interstitial oxygen in amorphous indium gallium zinc oxide (In:Ga:Zn = 3:1:2), site hosting a peroxide anion at net defect charge 0, cation–O distances 1.86 Å (Ga) and 2.27 Å (In) for one atom, 2.02 Å (Zn) and 2.32 Å (In) for the other | HSE06 hybrid DFT (remark: a learned potential made the glass; not checked against measurements, and a related check on crystals missed; a single hole may be bound too weakly; one site in one model) | effective correlation energy U: -1.05 eV
C at an interstitial site near the interface between (0001)-oriented 4H-SiC and its Al2O3 overlayer, Al2O3/4H-SiC(000-1) C-face interface 2, 0.5 Å into the amorphous Al2O3, neighbours 1 C, 3 Si at q = +2 and 2 Al, 1 C, 1 Si at q = -4 | HISS (remark: one site in one model; includes a wider rearrangement of the stack; involves a charge that breaks a bond of the interface's own; not converged with the cell's size; its depth differs with its charge; the same calculation in HSE06 missed its lab check) | effective correlation energy U (charge 0): 1.35 eV
near-interfacial germanium vacancy in a SiO2/Si0.75Ge0.25 heterostructure ((110) orientation, Si0.75Ge0.25 strained to match Si), 6.8 angstroms inside the Si0.75Ge0.25 from interface 1, at a site with 1 Ge and 3 Si bonds | r2SCAN meta-GGA (remark: one site in one model; a nearby site is lower; a lower state of another sort isn't counted; not converged with the cell's size; the same calculation in HSE06 missed its lab check) | effective correlation energy U (charge +1): 0.14 eV | effective correlation energy U (charge 0): 0.63 eV
In on the P sublattice near the interface of an In0.5Ga0.5As film pseudomorphic to InP(001), d = 2.1 Å from interface 1 into InP, NN: 4 In | HISS (remark: one site in one model; the same calculation in HSE06 missed its lab check) | effective correlation energy U (charge +1): 0.32 eV | effective correlation energy U (charge 0): 0.35 eV | effective correlation energy U (charge -1): 0.46 eV
an O vacancy near the interface of HfO2/SiO2 on Si(001) (model 2), 4.6 Å into the amorphous HfO2 from interface 3, the second interface of SiO2 with HfO2, at a site bonded to 3 Hf | TASK (remark: one site in one model; not converged with the cell's size; a lower structure may be missing; the same calculation in HSE06 missed its lab check) | effective correlation energy U (charge +1): -0.68 eV
In-vacancy defect near the interface between Al2O3 and In0.5Ga0.5As(110), In0.5Ga0.5As side of interface 2, 7.0 Å in, lower In0.5Ga0.5As (110) face against Al2O3, 4 As first neighbours | r2SCAN meta-GGA (remark: one site in one model; the same calculation in HSE06 missed its lab check) | effective correlation energy U (charge -1): 0.07 eV | effective correlation energy U (charge -2): 0.29 eV
interstitial oxygen in amorphous indium gallium zinc oxide (In:Ga:Zn = 3:1:1), at a site where it rests at charge 0 as a peroxide ion, with O bonded to Zn at 2.00 Å, In at 2.19 Å, In at 2.21 Å, and O bonded to In at 2.33 Å, In at 2.42 Å, Zn at 2.50 Å, In at 2.55 Å | HISS (remark: a learned potential made the glass; not checked against measurements, and a related check on crystals missed; a single hole may be bound too weakly; one site in one model; includes a lasting rearrangement of the glass) | effective correlation energy U: -0.13 eV
In vacancy near the interface of HfO2 on an In-terminated InAs(001) surface, 1.0 Å in from the HfO2-covered, cation-terminated bottom (001) surface of InAs, interface 2, site coordinated to 2 As and 2 O | r2SCAN meta-GGA (remark: one site in one model; the defect moves or rebonds away from this site; the same calculation in HSE06 missed its lab check) | effective correlation energy U (charge +2): -0.48 eV | effective correlation energy U (charge +1): 0.91 eV | effective correlation energy U (charge 0): -0.30 eV
near-interface V_Ga at Al2O3/Ga-terminated GaAs(001), GaAs side of interface 1 (upper cation-terminated (001) face, against Al2O3), 0.8 Å deep, coordinated by 2 As + 2 O | TASK (remark: one site in one model; the same calculation in HSE06 missed its lab check) | effective correlation energy U (charge -1): 1.34 eV | effective correlation energy U (charge -2): 0.08 eV
N on O's site near the interface of amorphous Al2O3 on amorphous InGaZn4O7, 6.4 Å into the amorphous InGaZn4O7 from interface 1, at a site bonded to 1 Ga + 1 In + 2 Zn | TASK (remark: one site in one model; includes a wider rearrangement of the stack; the same calculation in HSE06 missed its lab check) | effective correlation energy U (charge +1): 0.12 eV | effective correlation energy U (charge 0): -0.53 eV
near-interface V_Ga for SiO2 on polar-face Al0.25Ga0.75N, 3.9 Å deep in Al0.25Ga0.75N from interface 2, the N-polar (000-1) face of Al0.25Ga0.75N in contact with SiO2, 4-fold N coordinated | TASK (remark: one site in one model; not converged with the cell's size; an unsure charge correction; the same calculation in HSE06 missed its lab check) | effective correlation energy U (charge -1): 0.26 eV | effective correlation energy U (charge -2): 0.34 eV
arsenic on the gallium site near the HfO2/GaAs(110) interface, GaAs side of interface 2, 7.1 Å in, lower GaAs (110) face against HfO2, 4 As first neighbours | r2SCAN meta-GGA (remark: one site in one model; the same calculation in HSE06 missed its lab check) | effective correlation energy U (charge +1): 0.39 eV | effective correlation energy U (charge 0): 0.84 eV | effective correlation energy U (charge -1): -0.18 eV
N-vacancy defect near the interface between Al2O3 and Al0.25Ga0.75N(0001), 6.1 Å into the Al0.25Ga0.75N from interface 2 (N-face (000-1) Al0.25Ga0.75N against Al2O3), site bonded to 1 Al + 3 Ga | HISS (remark: one site in one model; the same calculation in HSE06 missed its lab check) | effective correlation energy U (charge +2): -0.18 eV | effective correlation energy U (charge +1): 2.76 eV | effective correlation energy U (charge 0): 0.20 eV
silicon monovacancy near the interface of Si4O5N2 with the (001) face of silicon, 7.7 Å into Si from interface 1, 4-fold Si-coordinated site | HSE06 hybrid DFT (remark: one site in one model; a nearby site is lower; a lower state of another sort isn't counted; a broken-symmetry spin state; this method missed its lab check) | effective correlation energy U (charge +1): 0.26 eV | effective correlation energy U (charge 0): 0.63 eV
an O vacancy near the interface of orthorhombic HfO2(100) on amorphous SiO2, 5.7 Å into the amorphous SiO2 from interface 1, at a site bonded to 2 Si | HSE06 hybrid DFT (remark: one site in one model; includes a wider rearrangement of the stack; not converged with the cell's size; this method missed its lab check) | effective correlation energy U (charge 0): 3.76 eV | effective correlation energy U (charge -1): -0.65 eV
silicon monovacancy near the interface of Si3N4 with the (001) face of silicon, 9.3 Å into Si from interface 1, 4-fold Si-coordinated site | r2SCAN meta-GGA (remark: one site in one model; a nearby site is lower; a lower state of another sort isn't counted; the defect moves or rebonds away from this site; the same calculation in HSE06 missed its lab check) | effective correlation energy U (charge 0): 0.27 eV
interstitial O near the interface of amorphous Al2O3 on amorphous SiO2, 2.6 Å into the amorphous Al2O3 from interface 1, bonded to 1 Al + 1 Si at charge +1, bonded to 1 Al + 1 Si at charge -2 | HISS (remark: one site in one model; includes a wider rearrangement of the stack; the defect moves or rebonds away from this site; not converged with the cell's size; an unsure charge correction; its depth differs with its charge; the same calculation in HSE06 missed its lab check) | effective correlation energy U (charge -1): 0.17 eV
interstitial H near the interface of pseudomorphic In0.5Ga0.5P on GaAs(001), 0.4 Å into the GaAs from interface 1, bonded to 1 P at charge +1, bonded to 1 Ga at charge -1 | HISS (remark: one site in one model; its depth differs with its charge; the same calculation in HSE06 missed its lab check) | effective correlation energy U (charge 0): -0.82 eV
C_i defect near the interface of nitrided SiO2 on the (11-20) face of 4H-SiC, 0.9 Å from interface 2 inside 4H-SiC, 1 C + 2 Si bonds in charge state +2, 4 Si bonds in charge state -2 | r2SCAN meta-GGA (remark: one site in one model; the defect moves or rebonds away from this site; not converged with the cell's size; the same calculation in HSE06 missed its lab check) | effective correlation energy U (charge 0): 1.16 eV | effective correlation energy U (charge -1): -0.41 eV
interstitial C atom in the vicinity of the a-SiO2/a-InGaZnO4 interface, 1.4 Å into amorphous InGaZnO4 from interface 2, bonded to 1 Ga + 2 O at charge +2 and to 2 O + 1 Zn at charge 0 | r2SCAN meta-GGA (remark: one site in one model; includes a wider rearrangement of the stack; the defect moves or rebonds away from this site; not converged with the cell's size; the same calculation in HSE06 missed its lab check) | effective correlation energy U (charge +1): -1.64 eV
O interstitial near the amorphous HfO2/monolayer MoS2 interface, 0.1 Å into the monolayer MoS2 from interface 1, bonded to 1 S at charge 0, bonded to 1 H + 1 Hf at charge -2 | TASK (remark: one site in one model; the defect moves or rebonds away from this site; the same calculation in HSE06 missed its lab check) | effective correlation energy U (charge -1): -0.99 eV
Zn on Hf's site near the interface of amorphous HfO2 on amorphous InGaZn4O7, 1.0 Å into the amorphous HfO2 from interface 2, at a site bonded to 7 O | HSE06 hybrid DFT (remark: one site in one model; includes a wider rearrangement of the stack; involves a charge at which the stack's own anions bond to each other; not converged with the cell's size; this method missed its lab check) | effective correlation energy U (charge +1): -0.39 eV
interstitial oxygen in amorphous indium gallium zinc oxide (In:Ga:Zn = 1:1:2), site hosting a peroxide anion at net defect charge 0, cation–O distances 1.89 and 1.97 Å (both Ga) for one atom, 2.10 Å (Zn) and 2.14 Å (In) for the other | DD-PBE0 (remark: a learned potential made the glass; not checked against measurements, and a related check on crystals missed; a single hole may be bound too weakly; one site in one model; includes a lasting rearrangement of the glass; a lower form of another sort isn't counted) | effective correlation energy U: -0.99 eV
an O vacancy near the interface of Hf0.5Zr0.5O2/SiO2 on Si(001), 1.0 Å into the amorphous SiO2 from interface 4, the lower (001) face of Si against SiO2, at a site bonded to 2 Si | r2SCAN meta-GGA (remark: one site in one model; not converged with the cell's size; the same calculation in HSE06 missed its lab check) | effective correlation energy U (charge +1): -1.75 eV
nitrogen-on-oxygen substitutional defect in amorphous indium-gallium-zinc oxide (In:Ga:Zn molar ratio of 1:2:1), O site originally coordinated by two Ga at 1.82 and 1.87 Å and one In at 2.08 Å | HSE06 hybrid DFT (remark: a learned potential made the glass; not checked against measurements, and a related check on crystals missed; a single hole may be bound too weakly; one site in one model; includes a lasting rearrangement of the glass) | effective correlation energy U: 0.66 eV
an O vacancy near the interface of monoclinic ZrO2(001) on amorphous SiO2, 5.9 Å into the monoclinic ZrO2 from interface 2, at a site bonded to 3 Zr | TASK (remark: one site in one model; the same calculation in HSE06 missed its lab check) | effective correlation energy U (charge +1): 0.42 eV | effective correlation energy U (charge 0): 0.85 eV | effective correlation energy U (charge -1): 0.17 eV
H_i close to the Si(001)–HfO2 boundary, 0.7 Å into the amorphous HfO2 from interface 1, the upper (001) face of Si against HfO2, bonded to 1 O at charge +1, bonded to 1 Hf + 1 Si at charge -1 | HSE06 hybrid DFT (remark: one site in one model; its rebonding leaves an atom further out short of a bond; its depth differs with its charge; this method missed its lab check) | effective correlation energy U (charge 0): -2.60 eV
Si-site vacancy close to the interface of a ZrO2/SiO2 bilayer on Si(001), 1.7 Å inside the Si from Si/SiO2 interface 1 (top (001) face of Si), site with 4 bonds to Si | TASK (remark: one site in one model; a nearby site is lower; a lower state of another sort isn't counted; includes a wider rearrangement of the stack; not converged with the cell's size; the same calculation in HSE06 missed its lab check) | effective correlation energy U (charge -1): 0.63 eV
Si vacancy near the pseudomorphic Si0.5Ge0.5/Si(001) interface, 2.1 angstroms inside the Si0.5Ge0.5 from interface 1, at a site with 1 Ge and 3 Si bonds | TASK (remark: one site in one model; the same calculation in HSE06 missed its lab check) | effective correlation energy U (charge -1): 0.37 eV
a regular O atom (as a self-trapping site) near the interface of amorphous Al2O3 on amorphous InGa3Zn2O8, 1.9 Å into the amorphous Al2O3 from interface 2, at a site bonded to 2 Al | TASK (remark: one site in one model; the same calculation in HSE06 missed its lab check) | effective correlation energy U (charge +1): 0.46 eV
interstitial molecular O2 in amorphous gallium zinc oxide (Ga:Zn = 5:1), void-adjacent site where it sits as triplet O2 in charge state 0, neither O bonded to a metal | HSE06 (relaxed in HSE06) (remark: a learned potential made the glass; not checked against measurements, and a related check on crystals missed; one site in one model) | effective correlation energy U: 0.01 eV
V_N near the interfaces of Si3N4 on polar-terminated GaN, amorphous Si3N4 on GaN(000-1) (N face), interface no. 2, 1.8 Å from the interface into the Si3N4, site with 3 Si nearest neighbours | HISS (remark: one site in one model; the same calculation in HSE06 missed its lab check) | effective correlation energy U (charge +2): 0.80 eV | effective correlation energy U (charge +1): 1.30 eV | effective correlation energy U (charge 0): -1.58 eV